First-principles data

We ran r2SCAN meta-GGA on Ca₂PF (#59) and found that its magnetization M is 0.0 μB per atom.

We ran r2SCAN meta-GGA on ZrAl₂Ge (#139) and found that its magnetization M is 0.0 μB per atom.

When BaIrZn₃ (#107) is calculated with r2SCAN meta-GGA, the magnetization M is 0.0 μB per atom.

We ran r2SCAN meta-GGA on TiReB (#189) and found that its magnetization M is 0.0 μB per atom.